Computed values

α-cristobalite SiO2(101) with 4.9 single silanols per nm², C atom (in C7H9O2Si; bonded to H and 2 C; one of 5 alike) of the adsorbed product of the step O-SiPh(OMe)2* + H2O → O-SiPh(OH)(OMe)* + MeOH (earlier: SiPh(OMe)3 binds at O-H and loses OMe as MeOH), coverage 0.61 per nm² by HSE06 ΔSCF on r2SCAN+rVV10 geometries (remark: not checked against measurements; the product may have lower forms) => core-level C 1s binding-energy shift (relative to C bonded to H and 2 C in gaseous SiPh(OMe)3, 1.39 and 1.40 Å from its heavy neighbours) 0.16 eV